First-principles data

Q: What does rVV10 give for the Sb_Te defect in PbSnSe2Te (R3m) (1 in 7)?
A: The substitution energy is 0.76 eV.

Task: estimate the DFT (PBEsol) result for the Ag_Li defect in LiHg3 (P63/mmc) (1 in 6) (remark: doubtful: it includes the strain energy of another functional's geometry).
Answer: substitution energy 0.93 eV

Q: What does PET-MAD-S 1.6+D3(BJ) (machine-learned potential) give for the Pb_Al defect (site 8 of 8) in Al8Se7S (Cm) (1 in 16)?
A: The substitution energy is 1.61 eV.

Q: What does DFT-LDA give for the S_Se defect (site 1 of 2) in Cd3Se2Te (P3m1) (1 in 18)?
A: The substitution energy is -0.18 eV.